Simulation summary

## CuGaSTe (space group Pm, monoclinic), 2D sheet, number of layers: 1
PBE+D3(BJ) results
cleavage energy E$_{cl}$: 0.4 J/m^2

## ordered BaSi$_{1.5}$Ge$_{0.5}$ (space group Imm2, orthorhombic)
SevenNet-l3i5 (machine-learned potential) results
atomic volume: 27 Å³ per atom